1. KRbCs$_{2}$F$_{4}$ (P2/m): r²SCAN CBM effective mass 0.46 m0
2. C$_{8}$H$_{4}$MnO$_{4}$ (P2/c): r2SCAN+rVV10 CBM effective mass 7.50 m0
3. Na4Ca2TiP4 (Cc): r²SCAN CBM effective mass 0.87 m0
4. WFeLaO$_{6}$ (Pc): r2SCAN+U CBM effective mass 2.60 m0
5. Pb$_{6}$MoO$_{12}$B$_{2}$ (Cmcm): r2SCAN+rVV10 CBM effective mass 0.86 m0
6. InNa$_{3}$Rb$_{2}$Br$_{6}$ (C2/m): r2SCAN+rVV10 CBM effective mass 1.00 m0
7. YKO$_{2}$ (P6$_{3}$/mmc): r²SCAN CBM effective mass 0.78 m0
8. sodium calcium bismuth fluoride (NaCaBiF₆) (P3): r²SCAN CBM effective mass 0.94 m0
9. C13H13NO2S (P21): r2SCAN+rVV10 CBM effective mass 5.70 m0
10. Pa$_{2}$Na$_{3}$KS$_{6}$ (C2/m): r²SCAN CBM effective mass 7.50 m0
11. RbAc2US6 (R3): r2SCAN+rVV10 CBM effective mass 11.00 m0
12. Cs3HgBr5 (Pnma): r2SCAN+rVV10 CBM effective mass 0.67 m0
13. MoMg$_{2}$O$_{4}$ (P4$_{1}$22): r2SCAN+U CBM effective mass 2.80 m0
14. Tl2PdI2Cl4 (C2/m): r2SCAN+rVV10 CBM effective mass 0.19 m0
15. IrInO$_{4}$ (P2$_{1}$/c): HSE CBM effective mass 1.40 m0
16. Mn$_{2}$Ac$_{2}$O$_{3}$Se$_{2}$ (I4/mmm): r²SCAN CBM effective mass 1.10 m0
17. CoNi$_{3}$F$_{8}$ (C222): r2SCAN+U CBM effective mass 28.00 m0
18. CuYOS (Pmmn): r²SCAN CBM effective mass 0.32 m0
19. NH4PH2S2 (Cmme): r2SCAN+rVV10 CBM effective mass 0.52 m0
20. PmK$_{3}$Sb$_{2}$Te$_{6}$ (C2/m): r2SCAN+rVV10 CBM effective mass 0.53 m0
21. Ba3Al2F12 (Pnnm): r²SCAN CBM effective mass 0.50 m0
22. MnP$_{4}$O$_{12}$ (Pbcn): r2SCAN+U CBM effective mass 13.00 m0
23. AlNa$_{3}$F$_{7}$ (P$\bar{1}$): r²SCAN CBM effective mass 34.00 m0
24. Bi$_{2}$TlMg$_{2}$Rb (P4mm): r2SCAN+rVV10 CBM effective mass 0.37 m0
25. SnTiTlCl$_{6}$ (C2/c): r2SCAN+U+rVV10 CBM effective mass 12.00 m0
26. BeSe (P$\bar{3}$m1): r2SCAN+rVV10 CBM effective mass 0.46 m0
27. Rb2CuAuH6 (I4/mmm): r²SCAN CBM effective mass 0.63 m0
28. Gd$_{4}$O$_{7}$BCl (P2$_{1}$/c): r²SCAN CBM effective mass 15.00 m0
29. C$_{14}$H$_{20}$MnN$_{2}$O$_{10}$ (P$\bar{1}$): r2SCAN+rVV10 CBM effective mass 3.40 m0
30. GaInS$_{3}$ (C2/m): r2SCAN+rVV10 CBM effective mass 0.25 m0
31. LuSBr (Pmmn): r2SCAN+rVV10 CBM effective mass 0.67 m0
32. La2AcPuO8 (P2/m): r²SCAN CBM effective mass 6.40 m0